Rb4NaVWO4F8 in Pmm2, no. 25 was studied in r2SCAN+rVV10, where its calculated density equals 4.49 g/cm3, its formation energy with respect to competing phases equals 19 meV atom⁻¹ and its cohesive energy per atom equals 4.83 eV/atom.

Within r²SCAN, Lu4AuTa11O36 in P-1, no. 2 is found to have a calculated density of 9.14 g/cm3, a formation energy with respect to competing phases of 45 meV atom⁻¹ and a cohesive energy per atom of 7.09 eV/atom.

Ba4As2Se in Pnma, no. 62 was studied in r²SCAN, where its calculated density equals 4.79 g/cm3, its formation energy with respect to competing phases equals 65 meV atom⁻¹ and its cohesive energy per atom equals 3.95 eV/atom.

Ge4Te5 in P-3m1 was studied in r2SCAN+D4, where its calculated density equals 6.26 g/cm3, its formation energy with respect to competing phases equals 33 meV atom⁻¹ and its DOS(E_F) equals 0.58 per eV per atom.